Simulation summary

crystal & system & theory & remark & κph at room temperature for a 20 nm phonon-boundary scattering length [W/m-K] & κph at room temperature for a 100 nm phonon-boundary scattering length [W/m-K] & κph at room temperature for a 1000 nm phonon-boundary scattering length [W/m-K] \\
\hline
c-Si & As_i defect, charge state +1, free-carrier scattering neglected, defect concentration 1 × 10²⁰ cm⁻³ & r²SCAN + T-matrix and Boltzmann transport & this method missed its lab check on dopants that give free carriers & 11.6 & 19.4 & 27.6 \\